When cesium sodium fluoride (CsNa₂F₃) (space group Immm, #71) is calculated with AFQMC, the cohesive energy (E_coh) is 3.822 eV/atom.
When lithium chloride (LiCl) (space group P6₃/mmc, #194) is calculated with AFQMC, the cohesive energy (E_coh) is 3.610 eV/atom. In the lab, LiCl (Fm-3m) shows a cohesive energy of 165.2 kcal/mol.